First-principles data

ordered Hf0.5Ti0.5W7 (Cmmm) | r²SCAN | nearest-neighbour W–W distance 2.70 angstrom | dNN(Hf–W) 2.76 angstrom | dNN(Ti–W) 2.76 angstrom
Rb2SiF6 (Fm-3m) | r²SCAN | dNN(Si–F) 1.70 angstrom | dNN(Rb–F) 3.00 angstrom